Simulation summary

Calculations on subsurface interstitial O under the Ru(0001) surface (the most weakly bound atom of an adsorbed layer of 15.7 O atoms/nm² (9 per cell), with the others left on the surface, most stable site 2.15 to 4.3 Å deep) with BEEF-vdW on rescaled rev-vdW-DF2 geometries (remark: the same calculation in rev-vdW-DF2 missed its lab check on pure metals) yield an E_rel with respect to O_ads of 2.72 eV. Calculations on atomic oxygen incorporated interstitially just below the Al-terminated (100) facet of NiAl (the most weakly bound atom of an adsorbed layer of 4.5 O atoms/nm² (3 per cell), with the others left on the surface, most stable site 2.15 to 4.3 Å deep) with r2SCAN+rVV10 on rescaled rev-vdW-DF2 geometries (remark: the same calculation in rev-vdW-DF2 missed its lab check on pure metals; the layer reconstructs the surface, and other reconstructions may be lower; metastable, as a structure with a displaced host atom lies lower) yield an E_rel with respect to O_ads of 3.32 eV. Calculations on interstitial O in the Rh(100) subsurface (the most weakly bound atom of an adsorbed layer of 5.2 O atoms/nm² (3 per cell), with the others left on the surface, most stable site 2.15 to 4.3 Å deep) with r2SCAN+rVV10 on rescaled rev-vdW-DF2 geometries (remark: the same calculation in rev-vdW-DF2 missed its lab check on pure metals; metastable, as a structure with another adatom moved lies lower) yield an E_rel with respect to O_ads of 3.28 eV. With rev-vdW-DF2, we obtain for interstitially dissolved O in the subsurface region of NiSi(010) terminated by Ni and Si (axes b < a < c, the most weakly bound atom of an adsorbed layer of 10.4 O atoms/nm² (6 per cell), with the others left on the surface, most stable site 2.15 to 4.3 Å deep) (remark: this method missed its lab check on pure metals) an E_rel with respect to O_ads of 3.05 eV.